r2SCAN+rVV10 gives a surface O atom (bonded to Hf, and to Ta of the adsorbate; 0.1 Å below the adsorbate-free surface's top heavy atom) beside the adsorbed product of the step O-H* + TaCl5 → O-TaCl4* + HCl on amorphous HfO₂ with a surface OH density of 6.7 nm⁻² (θ = 0.84 nm⁻²) (remark: one small patch, and a learned potential made the glass; the product may have lower forms) an oxygen–hafnium bond length of 2.10 Å and an O–Ta bond length to the adsorbate of 1.81 Å.